[DFT (LDA)] GaRuZr (space group Imma) (remark: doubtful: it includes the strain energy of another functional's geometry): formation energy per atom = -0.5 eV per atom
[DFT-PBEsol] Cu6Ag2Ge (space group Imm2): formation energy per atom = 0.1 eV per atom
[DFT-PBEsol] IKPbSe (space group R3m): formation energy per atom = -1.0 eV per atom
[DFT-PBEsol] Cs4SiSnZn2 (space group Amm2): formation energy per atom = -0.1 eV per atom
[PET-OMat-S (machine-learned potential)] Cl4Li2Mg (space group Cmmm): formation energy per atom = -2.0 eV per atom
[DFT-HSE06] Mo3V (space group Immm): formation energy per atom = -0.1 eV per atom
[vdW-DF3-opt2] CsHg2Li2RbTe4 (space group Cmm2): formation energy per atom = -0.7 eV per atom
[SG4] Rb2Te (dirubidium telluride) (space group P4/nmm): formation energy per atom = -0.9 eV per atom
[DFT-PBEsol] SSe3Sr4 (space group Pm-3m): formation energy per atom = -2.1 eV per atom
[r²SCAN+D3(BJ)] B2GaIn3Sb6 (space group P3m1) (remark: doubtful: it includes the strain energy of another functional's geometry): formation energy per atom = 0.2 eV per atom
[DFT-HSE06] Ca3O4Zn (space group Pm): formation energy per atom = -2.5 eV per atom
[RPA@r²SCAN] L21 InPd2Ti: formation energy per atom = -0.6 eV per atom
[DFT-PBEsol] B2InP2Sb (space group P3m1): formation energy per atom = 0.2 eV per atom
[DFT (LDA)] BaPtO3 (barium platinate) (space group P63mc) (remark: doubtful: it includes the strain energy of another functional's geometry): formation energy per atom = -1.9 eV per atom
[DFT-HSE06] Cu2Lu2STe3 (space group C2): formation energy per atom = -1.1 eV per atom
[DFT-HSE06] MoPt2Ni2 (space group C2/m): formation energy per atom = -0.2 eV per atom
[DFT-PBEsol] Ti4Zr4Bi3Sb (space group Amm2): formation energy per atom = -0.3 eV per atom
[r²SCAN+D3(BJ)] In2OTe2 (space group I41md): formation energy per atom = -0.6 eV per atom
[vdW-DF3-opt2] InSiS3 (space group P-31m): formation energy per atom = -0.7 eV per atom
[DFT-HSE06] ZrVN (space group P3m1): formation energy per atom = -1.0 eV per atom
[r²SCAN+SOC] CTiV (space group Pmn21): formation energy per atom = -0.7 eV per atom
[optB88-vdW] CdP2 (space group P63/mmc): formation energy per atom = 0.1 eV per atom
[r²SCAN+D4] AsCs3S3 (space group R3m): formation energy per atom = -1.1 eV per atom
[r²SCAN+D3(BJ)] F6Fr3Lu (space group I4/m) (remark: doubtful: it includes the strain energy of another functional's geometry): formation energy per atom = -3.5 eV per atom